## Ag2TeS3 in Cc, No. 9
PET-OMAD-S (machine-learned potential) results
E_f: -0.03 eV atom⁻¹

## Sn6SiO8 in F-43m, No. 216
r2SCAN results
remark: doubtful: it includes the strain energy of another functional's geometry
E_f: -1.67 eV atom⁻¹

## NiCuIn4 in P4/mmm, No. 123
PET-OMat-S (machine-learned potential) results
E_f: -0.08 eV atom⁻¹

## Y4CSeS2 in P2/m, No. 10
r2SCAN results
E_f: -1.89 eV atom⁻¹